Within HSE06 on r2SCAN geometries, a Zn atom (bonded to 4 O; 3.76 Å from the defect) at interstitial H (charge +1; as a hydroxyl; nearest metals Zn at 2.4 Å, Zn at 2.5 Å, In at 2.7 Å, Ga at 2.7 Å and Zn at 2.8 Å) in amorphous InGaZnO4 (cooled at 3 K/ps) (remark: such values missed their lab check; a learned potential made the glass; includes a lasting rearrangement of the glass) is found to have a quadrupole coupling C_Q of ⁶⁷Zn of -10.0 MHz.